Q: What does rev-vdW-DF2 give for the splitting of surface-bound SiH₃Cl into adsorbed SiH₃ and one chlorine adatom on the silicon-terminated (101̄2) face of TaSi₂ precovered with 6.5 iodine atoms per square nanometer (slab cell with a surface area of 1.53 nm²) (remark: this method missed its lab check on clean surfaces' barriers; the barrier may be far too high, as the path may not begin at the reactant's lowest pose; the surface itself rearranges; the search may have missed a lower arrangement of the layer)?
A: The transition-state energy relative to the gas-phase reactant is 1.48 eV.

Q: What does r2SCAN give for an O atom (bonded to 2 In and 1 Ga at 1.97 to 2.14 Å) in amorphous In-Ga oxide (In:Ga = 2:1) (defect-free, quenched sample 3) (remark: such values missed their lab check; a learned potential made the glass)?
A: The ¹⁷O quadrupole coupling constant (C_Q) is 4.12 MHz and the electric-field-gradient (EFG) asymmetry η is 0.47.

Task: estimate the TASK on r2SCAN geometries result for α-Ga2O3 (R-3c) with Ge on 3.12% of the Ga sites (1.3×10²¹ cm⁻³) (periodic array of neutral dopants, at the undoped r2SCAN lattice, no spin-orbit coupling) (remark: the same calculation in HSE06 missed its lab check).
Answer: calculated change in the gap between the host-like VBM and CBM on doping -0.131 eV

Task: estimate the optB88-vdW//rev-vdW-DF2 result for (CH₃)₃CN-precovered Mo(321) (3.0 (CH₃)₃CN per nm²) with adsorbed NH₂ (slab cell with a surface area of 1.67 nm²) (remark: the same calculation in rev-vdW-DF2 missed its lab check on clean surfaces; the layer has a lower arrangement that the search missed; the search may have missed a lower arrangement of the layer).
Answer: formation energy relative to NH₃(g) and H₂(g) -1.55 eV

Q: What does BEEF-vdW on rev-vdW-DF2 geometries give for an ordered monolayer of the alcohol C10H5F17O (R-OH → RO* + ½ H2, R = 1H,1H,2H,2H-perfluorodecyl) on bare Ni(111) surface (2.75 × 10¹⁴ molecules/cm², 1 per cell) (remark: not checked against measurements; uncertain by about 0.2 μB)?
A: The coating-induced spin moment change of the ferromagnetic slab is 0.1 μB per molecule.

Q: What does HSE06 at r2SCAN's lattice give for a pair made of a substitutional tellurium impurity and a substitutional sulfur impurity in diamond cubic Si (space group #227) (charge +1, nearly C3v symmetry, atom: the defect's S, with 3 Si as neighbours)?
A: The highest local vibrational mode (LVM) frequency with only this atom allowed to move (64-site supercell, single-k-point sampling) is 307 cm⁻¹.

Q: What does r2SCAN+rVV10 give for the TiN/Al₀.₆₇Sc₀.₃₃N/TiN stack in short circuit ((0001)-oriented wurtzite film, Ti-terminated (111) electrodes) (8 cation planes thick, ordered alloy with zigzag chains of the rarer cation, rock-salt TiN strained to fit the film, abrupt single-domain model, with Mo in place of the metal of the electrode's first plane at its top interface, polarized away from the top interface, at the interface that the polarization points toward) (remark: not checked against measurements; the electrode is strained by up to 5.6%; an electrode reconstructed)?
A: The height of the first electrode layer above the film's outermost cations is 2.57 Å, the electrode rumpling (first atomic layer) is 0.27 Å, the Q_Bader/A of the electrode's nearer half is 0.30 e/nm², the Bader atomic charge averaged over the film's outermost N atoms is -2.23 e and the max. height of film N above the film's terminating cation layer is -0.50 Å.

Task: estimate the r2SCAN on r2SCAN+rVV10 geometries result for a C atom (in C2H5; bonded to 3 H and C) of the adsorbed product of the step ZnEt2 → ZnEt* + Et* on bare TiN(100) (coverage 0.86 per nm²) (remark: the product may have lower forms).
Answer: net Bader charge of the carbon atom in the ground state -0.05 e, final-state Bader charge of C, including the core-hole charge -1.12 e and increase in the adsorbate's Bader electron population with the core hole (an overestimate of the charge transfer) 0.50

Task: estimate the rev-vdW-DF2 result for chlorine loss from adsorbed Si₂Cl₆ (Si₂Cl₆* → SiCl₂SiCl₃* + Cl*) on the Si/Ti-terminated C54-TiSi₂(131) slab with bulk axes a < b < c (remark: this method missed its lab check; the saddle is mainly another motion than the bond's breaking).
Answer: energy barrier for the surface reaction from the adsorbed initial state 0.12 eV and transition-state energy relative to the gas-phase reactant -1.04 eV

Task: estimate the r2SCAN+rVV10 result for a shorted capacitor of polar (Pca21) HfO2 (001) between Ru(0001) electrodes (8 cation planes thick, hcp Ru strained to fit the film, abrupt single-domain model, polarization counted from cubic fluorite, polarized from bottom to top, with one O moved from the film's outermost layer into the electrode at the bottom interface, one per 79 Å², neutral cell, planes counted from the interface that the polarization points away from) (remark: not checked against measurements; the electrode is strained by up to 6.4%; the moved atom left the layer that it was put in).
Answer: polar cation–anion offset (out of plane, cation plane no. 2) 0.31 Å, polar cation–anion offset (out of plane, cation plane no. 3) 0.31 Å, polar cation–anion offset (out of plane, cation plane no. 4) 0.32 Å, polar cation–anion offset (out of plane, cation plane no. 5) 0.32 Å, polar cation–anion offset (out of plane, cation plane no. 6) 0.32 Å and polar cation–anion offset (out of plane, cation plane no. 7) 0.34 Å

Q: What does r2SCAN give for Si2N2O (space group Cmc21) (sinoite structure, axes c < b < a, in tension along [010], other stresses relaxed)?
A: The true tensile stress at 15% strain is 34.9 GPa, the true tensile stress at 17.5% strain is 39.6 GPa, the true tensile stress at 20% strain is 43.7 GPa, the true tensile stress at 22.5% strain is 47.2 GPa, the true tensile stress at 25% strain is 50.0 GPa and the true tensile stress at 27.5% strain is 52.2 GPa.

Q: What does r2SCAN give for Pb on Mg's site in MgAl2O4 spinel (space group Fd-3m)?
A: The dNN(Pb–O) at q = +2 is 2.01 Å and the Δr(Pb) from the lattice site, q = +2 is 0.01 Å.

Task: estimate the transition-state theory with Eckart tunneling on ωB97M-V//ωB97X-D3(BJ) result for the gas-phase reaction WCl5 + SiH3OH → W(OSiH3)Cl4 + HCl (second reactant: a molecular model of a lone silanol, in its smallest model; surface modeled: silica) (remark: not checked against measurements; strong spin-orbit coupling is left out).
Answer: log10(k∞/k_coll) at 100 °C -4.8, log10(k∞/k_coll) at 200 °C -4.9, log10(k∞/k_coll) at 300 °C -4.9 and log10(k∞/k_coll) at 400 °C -4.9

Task: estimate the PBE0-D3(BJ)/SMD//B3LYP-D4 with 12 explicit outer waters result for [Sc(C₃H₂O₄)(H₂O)₄]^+ + C₃H₂O₄^2- = [Sc(C₃H₂O₄)₂(H₂O)₂]^- + 2 H₂O (aqueous) (ligand, in any protonation state: malonate) (remark: the same calculation in ωB97M-V/SMD missed its lab check; the method's mean absolute error on like measurements is 3.3 log units).
Answer: log stability constant (log₁₀ K) at 25 °C 5.3

Task: estimate the r2SCAN result for a pair made of a vacancy on the yttrium sublattice and nitrogen incorporated on the oxygen sublattice in C-type O₃Y₂ (charge +1, C1 symmetry, local vibrational mode: the highest of 3 found about its light atoms) (remark: its lab check passed, but had no case like this; the defect has a further local mode, which wasn't calculated).
Answer: wave number within the harmonic approximation 1061 cm⁻¹ and harmonic frequency ω with nitrogen-15 substituted for the defect's nitrogen-14 atom 1041 cm⁻¹

Q: What does RPBE give for diffusion of the interstitial O along the Σ5 (310)[001] symmetric tilt grain boundary in fluorite NiSi2 (remark: not checked against measurements)?
A: The segregation energy of the defect from the NiSi₂ lattice interior (negative = trapped at the boundary) is -1.54 eV.

Task: estimate the HSE06 on r2SCAN+rVV10 geometries result for an (010)-oriented 180° domain boundary in polar orthorhombic HfO₂, space group Pca2_1 (no reversal of the tetragonal pattern, polar layers displaced by half a cell, a strained +1.5% and b strained 0% in the plane normal to the polar axis) (remark: not checked against measurements; no true barrier, as the top lies below an end in this method).
Answer: Em of the whole wall for one step, with O retained in its cation tetrahedron -7.6 mJ/m²

Task: estimate the ωB97X-D3(BJ) result for gaseous Ga(OH)(Me-amd)2⁺ (doublet, cation of: bis(N,N'-dimethylacetamidinato)(hydroxo)gallium).
Answer: lowest Hirshfeld spin population on one N,N'-dimethylacetamidinato ligand 0.00 and highest Hirshfeld spin population on one N,N'-dimethylacetamidinato ligand 0.98

Task: estimate the transition-state theory on RPBE with r2SCAN+rVV10's prefactor result for the Sb monomer at an A step (square microfacet) on Cu(111) (remark: the same calculation in r2SCAN+rVV10 missed its lab check on barriers).
Answer: k_edge per path for hopping along the step foot (T = 25 °C) 8.8e+06 s⁻¹, k_edge per path for hopping along the step foot (T = 100 °C) 1.1e+08 s⁻¹, k_edge per path for hopping along the step foot (T = 250 °C) 1.9e+09 s⁻¹ and k_edge per path for hopping along the step foot (T = 400 °C) 9.5e+09 s⁻¹

Task: estimate the r2SCAN ΔSCF on r2SCAN+rVV10 geometries result for a C atom (in C8H17Cu2N2; bonded to H, N and 2 C; one of 2 alike) of the adsorbed product of the step O-H* + [Cu(iPr-amd)]2 → O-Cu2(iPr-amd)* + HiPr-amd (iPr-amd = N,N'-diisopropylacetamidinato) on hydroxylated alpha-phase Al₂O₃ (0001) with 15.3 × 10¹⁴ bridging OH groups per cm² (surface coverage 0.73 nm⁻²) (remark: not checked against measurements; the product may have lower forms).
Answer: core-level C 1s binding-energy shift (relative to C bonded to H, N and 2 C in gaseous [Cu(iPr-amd)]2) -0.52 eV, initial-state part of the C 1s shift (relative to C bonded to H, N and 2 C in gaseous [Cu(iPr-amd)]2) 0.03 eV and final-state (screening) part of the C 1s shift (relative to C bonded to H, N and 2 C in gaseous [Cu(iPr-amd)]2) -0.55 eV

Task: estimate the HSE06 ΔSCF on r2SCAN+rVV10 geometries result for a C atom (in C2H7Si; bonded to 3 H and Si; one of 2 alike) of reacted SiHMe3 (split into C2H7Si (on N and Si) and CH3 (on Si)) on bare (0001) β-Si₃N₄ (surface coverage 0.67 nm⁻²) (remark: not checked against measurements; the surface is metastable, as it has a lower form; other products may be lower).
Answer: core-level C 1s binding-energy shift (relative to C bonded to 3 H and Si in gaseous SiHMe3) 0.00 eV

Task: estimate the r2SCAN+rVV10 result for the band of the S-H stretch of weakly hydrogen-bonded SH2 bonded to Zn (the lower in wavenumber of 2 such; one mode per cell) at the reacting site after the step S-H* + MoO2Cl2 → S-MoO2Cl* + HCl on ZB ZnS(110) at a coverage of 1 H₂S per top-layer Zn (2/3 as H₂S*, 1/3 as SH* + H*) (1.2 nm² per periodic cell) (remark: the product may have lower forms).
Answer: wave number (harmonic) 2397 cm⁻¹ and ν̃_harm with H replaced by ²H 1723 cm⁻¹

Q: What does B3LYP-D4/C-PCM give for TS2 of aqueous HF₂⁻/NH₄⁺ etching of the Si-N bond in Si(NH₂)(OH)₂-N(SiH₃)₂, a silicon nitride cluster (3 further explicit waters, etchant at 1 mol/L, its parts already together, associative path; at this point: Si-F forms)?
A: The Si-N bond distance (bond to the leaving group) is 1.780 Å, the magnitude of the unstable-mode frequency is 109 cm⁻¹, the length of the forming Si–F bond is 2.456 Å and the entering group–reaction centre–leaving group angle is 169 °.

Q: What does RPBE//r2SCAN+rVV10 give for the reaction AlCH3(g) + NH2* → NH(AlH(CH3))* (insertion in a surface bond) at a surface Al atom on H-precovered AlN(0001), reaction site excepted (H-covered to 0.75 monolayer, next to an H-covered Al, 1.00 nm² periodic surface cell) (remark: not checked against measurements; a lower path may exist; the path was followed in a higher electronic state; the surface has already gained unpaired spins; the surface rearranged as it relaxed)?
A: The ΔE‡ (from the adsorbed state) is 0.67 eV.